Calculations on As on B's site in zinc-blende BP [F-43m] (charge +1, 1 unpaired electron) with r²SCAN yield a nearest-neighbor As–P distance of 2.25 Å, a bond-stretching force constant k between As and its nearest P neighbor of 11.8 eV/Å², a distance from As to each of its 2nd to 4th closest P neighbours of 2.26 Å and a radial force constant k_r between As and each of the 2nd to 4th closest neighbouring P atoms of 9.9 eV/Å².